Compound, System, Functional, Remark, ¹⁷O quadrupolar coupling constant C_Q [MHz], η_Q
InGaZnO4 in the amorphous state, "O atom (bonded to 2 In and 1 Zn; 3.79 Å from the defect) at interstitial H (charge -1; as a hydroxyl; nearest metals Ga at 2.4 Å, Ga at 2.5 Å, Ga at 2.7 Å, In at 2.8 Å and Ga at 2.9 Å)", r²SCAN, "such values missed their lab check; a learned potential made the glass; it may ionize in a larger cell; metals trap two of the electrons, and in HSE06 such forms are almost never as stable as charge +1", 4.76, 0.46